Calculated properties

Ga3P3H2 [R3m], sheet, 2 layers | DFT (LDA) (remark: doubtful) | electron affinity χ 2.46 eV
hcp Cu [P63/mmc], neutral H interstitial, 36-atom cell, from the pure elements | PET-MAD-S 1.6 (machine-learned potential) | formation energy 0.39 eV
As2Se3, 2D slab | DFT-PBEsol | ΔEf -0.04 eV/atom
InGa4AlN6 [Cm], (010) surface, 4.9 Å film | DFT-PBE | IP 5.69 eV
Pb3SeTe2(10-10) slab [P-3m1], slab thickness = 11.8 Å | DFT (LDA) | electron affinity χ 4.43 eV
BiSbAs2O10 [P-1] | DFT-PBE | electron band mass 0.64 m_0
Pt(0 0 1) slab, slab thickness = 13.9 Å | MEAM (force field) | surface energy 2.27 J/m2 [measured: Pt (Fm-3m): mean surface energy 2.28 J/m² (at the melting point)]
Ti7Nb3Si6 [P-62m] | DFT (r2SCAN) | electronic DOS in a window of about ±0.4 eV centered on the Fermi energy 0.793 states/eV per atom
Ta3ZrNb2Sn2 [Pmm2] | DFT-PBE (remark: doubtful: it includes the strain energy of another functional's geometry) | ΔEf -0.07 eV/atom
Cs2PbGeIBr5 [I4mm] | PET-OMat-S (machine-learned potential) (remark: doubtful: the cell and its end members may not have kept one structure) | mixing energy relative to Cs2PbGeI6 and Cs2PbGeBr6 in the Fm-3m structure 3.236 meV atom⁻¹
SnPtS2Se2 [P3m1], P at the Se position (PSe) (site 1 of 2), on 1 of 8 sublattice sites | rev-vdW-DF2 | ΔE_sub 1.46 eV
ScGe2SbTe5 [P3m1], Al substituting for Ge (site 2 of 2), 1 in 8 | DFT (LDA) (remark: doubtful: the moment doesn't fit the electron count, so bands are partly filled on this k-mesh) | calculated largest gap near EF 0.321 eV | calculated gap between the highest occupied and lowest unoccupied levels 0.000 eV
ScGaN2 [R-3m], (10-10) surface, 3.6 Å film | DFT-PBEsol | ⟨dNN⟩ 1.973 angstrom | z_max − z_min of the slab's atomic positions 2.459 angstrom | minimum atomic pair distance r_min 1.935 angstrom
GeSiO4 [C2] | DFT-PBE | mean nearest-neighbour (NN) distance of germanium for a coordination number of 4 1.773 angstrom
ordered In0.5Ga0.5Se [Cm], 2D slab, 1L | PBE+D3(BJ) | hole effective mass (harmonic mean over directions) 3.594 m_0
PbSn4Se5(1 0 0) slab [I4/mmm], slab thickness = 8.6 Å | hybrid DFT (HSE06) | IP 4.92 eV
MoV3O8 [Cm] | DFT-PBE | cell parameter a 12.21 angstrom | b-axis length 3.797 angstrom | c 6.495 angstrom | density ρ 4.338 g cm⁻³ | ⟨dNN⟩ 1.846 angstrom | lattice angle β of the conventional cell 106.8 degrees
wurtzite CuI(10-10) slab [P6_3mc], slab thickness = 7.3 Å | DFT-PBEsol | IP 4.65 eV [measured: CuI (F-43m): ionisation energy 6 eV (photoemission threshold)]
Na2BiSbO4 [C2], (100) surface, 8.8 Å film | DFT-PBE | surface energy 0.40 J/m2
RbNa2BO3 [Pmmn], Ge at the B position (GeB), on 1 of 4 sublattice sites | RPBE | total magnetic moment per cell 1 Bohr magnetons | highest spin moment of any atom 0.380 Bohr magnetons
TiCuSb(10-10) slab [P6_3/mmc], slab thickness = 7.8 Å | DFT-PBE | surface energy 0.72 J/m2
NaScZn4N4 [P2/m] | DFT-PBEsol | cell parameter a 5.774 angstrom | b-axis length 3.343 angstrom | c 5.821 angstrom | density ρ 5.698 g cm⁻³ | ⟨dNN⟩ 2.062 angstrom | lattice angle β of the conventional cell 90.66 degrees
NbSiAs, (100)-cut slab, thickness: approx. 10 Å | DFT-PBEsol | electronic DOS in a window of about ±0.2 eV centered on the Fermi energy 0.406 states/eV per atom
Co3Pd2, (001) film, about 8 Å thick ({210} on the underlying cubic axes) | DFT-PBEsol | work function φ 4.51 eV
ordered W0.5Mo0.5Si2 [C2/m] | DFT-PBEsol | ΔEf -0.53 eV/atom
B2 CoGa [Pm-3m], (110) surface, 8.1 Å film | DFT-PBE | electronic DOS in a window of about ±0.2 eV centered on the Fermi energy 0.809 states/eV per atom
CdSiCTe [P3m1], B at the Si position (BSi), on 1 of 9 sublattice sites | DFT-PBEsol | electronic DOS in a window of about ±0.4 eV centered on the Fermi energy 0.230 states/eV per atom
LuZrPtAu3 [Cm] | DFT-PBEsol (remark: doubtful: it includes the strain energy of another functional's geometry) | ΔEf -0.88 eV/atom
Cu2ZrWO6(11-20) slab [R-3], slab thickness = 10.4 Å | DFT-PBEsol | calculated Eg 0.96 eV
ordered CaSi0.25Ge1.75 [R3m] | AM05 (remark: doubtful: it includes the strain energy of another functional's geometry) | mixing energy relative to CaSi2 and CaGe2 in the R-3m structure 4.364 meV atom⁻¹
CoPtNiAl3(1 1 0) slab [C2/m], slab thickness = 14.6 Å | DFT-PBE | total magnetic moment per atom 0.03 Bohr magnetons per atom
perovskite potassium magnesium trifluoride [Pm$\bar{3}$m, no. 221], rubidium on the potassium site, 1 in 7 | PBE0@PBE | calculated largest gap near EF 10.44 eV | calculated gap between the highest occupied and lowest unoccupied levels 10.44 eV